DFT results

ωB97X-D3(BJ) gives gaseous ZnFI⁺ (doublet, cation of: fluoroiodozinc) a Zn Hirshfeld charge of 0.75 e, a F Hirshfeld charge of -0.30 e, an I Hirshfeld charge of 0.55 e, a net Hirshfeld spin population at the Zn site of 0.03, a net Hirshfeld spin population at the F site of 0.00 and a net Hirshfeld spin population at the I site of 0.97. ωB97X-D3(BJ) gives gaseous ZnMe(NEtMe) (name: (ethylmethylamido)(methyl)zinc) a Zn Hirshfeld charge of 0.49 e, a Hirshfeld charge on the CH₃ ligand of -0.22 e and a Hirshfeld charge on the NEtMe ligand of -0.27 e. ωB97X-D3(BJ) predicts that gaseous ZnEt2(NH3)⁺ (doublet, cation of: amminediethylzinc) has a Zn Hirshfeld charge of 0.54 e, a least positive Hirshfeld charge on one ethyl ligand of -0.07 e, a most positive Hirshfeld charge on one ethyl ligand of 0.18 e, a q_Hirshfeld(NH3) of 0.35 e, a net Hirshfeld spin population at the Zn site of 0.12 and a lowest Hirshfeld spin population on one ethyl ligand of 0.14. ωB97X-D3(BJ) predicts that gaseous Zn(allyl)⁻ (singlet, anion of: (allyl)zinc) has a Zn Hirshfeld charge of -0.33 e and a Hirshfeld charge of the allyl group of -0.67 e. ωB97X-D3(BJ) predicts that gaseous ZnMeI⁻ (doublet, anion of: iodo(methyl)zinc) has a Zn Hirshfeld charge of -0.03 e, a Hirshfeld charge on the CH₃ ligand of -0.40 e, an I Hirshfeld charge of -0.57 e, a net Hirshfeld spin population at the Zn site of 0.73, a spin population on the CH₃ ligand from Hirshfeld analysis of 0.16 and a net Hirshfeld spin population at the I site of 0.10. ωB97X-D3(BJ) predicts that gaseous Zn(NH2)⁻ (singlet, anion of: amidozinc) has a Zn Hirshfeld charge of -0.48 e and a Hirshfeld charge of the amido ligand of -0.52 e. ωB97X-D3(BJ) gives gaseous ZnMe(NMe2)⁺ (doublet, cation of: (dimethylamido)(methyl)zinc) (remark: a structure keeps a stray imaginary mode) a Zn Hirshfeld charge of 0.64 e, a Hirshfeld charge on the CH₃ ligand of -0.08 e, a partial charge of the N(CH₃)₂ ligand by Hirshfeld partitioning of 0.44 e, a net Hirshfeld spin population at the Zn site of 0.04, a spin population on the CH₃ ligand from Hirshfeld analysis of -0.01 and a Hirshfeld spin pop. on NMe2 of 0.96. ωB97X-D3(BJ) gives gaseous ZnFBr⁻ (doublet, anion of: bromofluorozinc) a Zn Hirshfeld charge of 0.02 e, a F Hirshfeld charge of -0.49 e, a Br Hirshfeld charge of -0.53 e, a net Hirshfeld spin population at the Zn site of 0.81, a net Hirshfeld spin population at the F site of 0.07 and a net Hirshfeld spin population at the Br site of 0.12. ωB97X-D3(BJ) predicts that gaseous ZnCl(OCH2CF3)⁻ (doublet, anion of: chloro(2,2,2-trifluoroethoxo)zinc) has a Zn Hirshfeld charge of 0.09 e, a Cl Hirshfeld charge of -0.49 e, a Hirshfeld charge on the 2,2,2-trifluoroethoxo ligand of -0.60 e, a net Hirshfeld spin population at the Zn site of 0.84, a net Hirshfeld spin population at the Cl site of 0.09 and a Hirshfeld spin population on the 2,2,2-trifluoroethoxo ligand of 0.07. ωB97X-D3(BJ) gives gaseous ZnCl(Me-amd) (name: chloro(N,N'-dimethylacetamidinato)zinc) a Zn Hirshfeld charge of 0.52 e, a Cl Hirshfeld charge of -0.35 e and a Hirshfeld charge on the N,N'-dimethylacetamidinato ligand of -0.17 e. ωB97X-D3(BJ) predicts that gaseous ZnCl2(thf)⁺ (doublet, cation of: dichloro(tetrahydrofuran)zinc) has a Zn Hirshfeld charge of 0.62 e, a charge on each chlorine atom by Hirshfeld partitioning of -0.03 e, a Hirshfeld charge on the tetrahydrofuran ligand of 0.43 e, a net Hirshfeld spin population at the Zn site of 0.01, a per-atom Cl Hirshfeld spin population of 0.50 and a Hirshfeld spin population on the tetrahydrofuran ligand of 0.00. ωB97X-D3(BJ) gives gaseous ZnCl(OEt)⁺ (doublet, cation of: chloro(ethoxo)zinc) a Zn Hirshfeld charge of 0.74 e, a Cl Hirshfeld charge of -0.16 e, an ethoxide ligand charge (Hirshfeld) of 0.42 e, a net Hirshfeld spin population at the Zn site of 0.02, a net Hirshfeld spin population at the Cl site of 0.00 and an OEt Hirshfeld spin population of 0.97. ωB97X-D3(BJ) gives gaseous ZnCl2(PMe3) (name: dichloro(trimethylphosphine)zinc) a Zn Hirshfeld charge of 0.39 e, a charge on each chlorine atom by Hirshfeld partitioning of -0.38 e and a Hirshfeld charge on the trimethylphosphine ligand of 0.37 e. ωB97X-D3(BJ) predicts that gaseous ZnI⁺ (singlet, cation of: zinc monoiodide) has a Zn Hirshfeld charge of 0.87 e and an I Hirshfeld charge of 0.13 e. ωB97X-D3(BJ) predicts that gaseous ZnCl(NH2) (name: amidochlorozinc) has a Zn Hirshfeld charge of 0.55 e, a Cl Hirshfeld charge of -0.31 e and a Hirshfeld charge of the amido ligand of -0.24 e. ωB97X-D3(BJ) gives gaseous ZnMe(Me-amd) (name: (N,N'-dimethylacetamidinato)(methyl)zinc) a Zn Hirshfeld charge of 0.49 e, a Hirshfeld charge on the CH₃ ligand of -0.25 e and a Hirshfeld charge on the N,N'-dimethylacetamidinato ligand of -0.24 e. ωB97X-D3(BJ) gives gaseous ZnMe(CF3) (name: methyl(trifluoromethyl)zinc) a Zn Hirshfeld charge of 0.54 e, a Hirshfeld charge on the CH₃ ligand of -0.20 e and a sum of Hirshfeld atomic charges over the CF3 group of -0.34 e. ωB97X-D3(BJ) gives gaseous ZnI2⁺ (doublet, cation of: zinc diiodide) a Zn Hirshfeld charge of 0.52 e, a minimum Hirshfeld charge on a single I atom of -0.01 e, a most positive Hirshfeld charge on a single I atom of 0.49 e, a net Hirshfeld spin population at the Zn site of 0.02, a minimum Hirshfeld atomic spin population ρ_s(I) of 0.03 and a maximum Hirshfeld atomic spin population for I of 0.95. ωB97X-D3(BJ) predicts that gaseous Zn(tBu)2⁻ (doublet, anion of: bis(tert-butyl)zinc) (remark: the ion is at best metastable) has a Zn Hirshfeld charge of 0.07 e, a Hirshfeld charge on each tert-butyl ligand of -0.54 e, a net Hirshfeld spin population at the Zn site of 0.62 and a Hirshfeld spin population on each tert-butyl ligand of 0.19. ωB97X-D3(BJ) gives gaseous Zn(OtBu)2 (name: bis(tert-butoxo)zinc) a Zn Hirshfeld charge of 0.60 e and a Hirshfeld charge on each tert-butoxo ligand of -0.30 e. ωB97X-D3(BJ) predicts that gaseous Zn(nBu) (name: butylzinc) has a Zn Hirshfeld charge of 0.18 e, a Hirshfeld charge on the butyl ligand of -0.18 e, a net Hirshfeld spin population at the Zn site of 0.72 and a Hirshfeld spin population on the butyl ligand of 0.28. ωB97X-D3(BJ) gives gaseous ZnCl(OPh)⁻ (doublet, anion of: chloro(phenoxo)zinc) a Zn Hirshfeld charge of 0.12 e, a Cl Hirshfeld charge of -0.47 e, a Hirshfeld charge on the phenoxo ligand of -0.65 e, a net Hirshfeld spin population at the Zn site of 0.83, a net Hirshfeld spin population at the Cl site of 0.10 and a Hirshfeld spin population on the phenoxo ligand of 0.07. ωB97X-D3(BJ) predicts that gaseous Zn(EtCp)2⁻ (doublet, rearranged, anion of: bis(ethylcyclopentadienyl)zinc) has a Zn Hirshfeld charge of 0.26 e and a net Hirshfeld spin population at the Zn site of 0.68. ωB97X-D3(BJ) predicts that gaseous ZnF (name: zinc monofluoride) has a Zn Hirshfeld charge of 0.40 e, a F Hirshfeld charge of -0.40 e, a net Hirshfeld spin population at the Zn site of 0.91 and a net Hirshfeld spin population at the F site of 0.10.